Calculated properties

B3LYP-D4/C-PCM gives the aqueous cleavage of the Si-Si bond of Si(OH)3-SiH2F (a cluster model of silicon) by HF2⁻ (3 further explicit waters, etchant at 1 mol/L, associative path) (remark: this method missed its lab check) a Gibbs energy rise at 25 °C (between the two points that set ωB97M-V's barrier) of 73.3 kJ/mol.